V_P close to the coherent In₀.₅Ga₀.₅As/InP(001) heterointerface, In₀.₅Ga₀.₅As strained to InP, 8.2 Å into the InP from interface 1, site bonded to 4 In
functional: DFT-HSE06
remark: one site in one model; one charge is only metastable; this method missed its lab check
(+1/0) charge transition level above the VBM of In₀.₅Ga₀.₅As: 0.68 eV
E_c − E(+1/0), In₀.₅Ga₀.₅As: -0.16 eV
(+1/0) charge transition level above the VBM of InP: 1.14 eV
E_c − E(+1/0), InP: 0.18 eV
(+1/-1) charge transition level above the VBM of In₀.₅Ga₀.₅As: 0.58 eV
E_c − E(+1/-1), In₀.₅Ga₀.₅As: -0.07 eV

ditantalum nitride in P3̄1m, Brᵢ, most stable site, Br next to 6 Ta and 3 N, host Ta/N displaced off the lattice sites, Br taken from Br2 gas
functional: PBEsol on rescaled r2SCAN geometries
remark: not checked against measurements; the lowest interstitial has a host atom off its site, which may take a high barrier to reach; in the undisturbed crystal it would dissolve less, bind to vacancies more strongly and perhaps move faster; the small cell strains the interstitial, raising its energy
solution energy without ZPE correction: 7.30 eV
heat of solution with the ZPE correction calculated in r2SCAN: 7.34 eV

activated complex in the gas-phase protolytic reaction MoF₅ + HN(CH₃)₂ → Mo(N(CH₃)₂)F₄ + HF, on the S = 1/2 spin surface
functional: ωB97X-D3(BJ)
magnitude of the imaginary vibrational frequency: 219 1/cm
total Hirshfeld charge of the reactant 1 fragment: -0.14 e
fragment spin population of reactant 1: 0.98

otherwise unpassivated Ge(001)-(2×1), reaction SnH3* → SnH2* + H* (decomposition of an adsorbed fragment; the group's H moves to a surface Ge atom that is two bonds from its site, and its Sn atom bonds to a surface Ge atom that is two bonds from its site) at the two atoms of one dimer (Ge-SnH3 and Ge-H), surface supercell of 2.56 nm²
functional: HSE06-D3(BJ)//r2SCAN+rVV10
remark: not checked against measurements; a state with two lone dangling bonds may have a lower, spin-polarized form
reaction energy, E(products) − E(reactants): -0.37 eV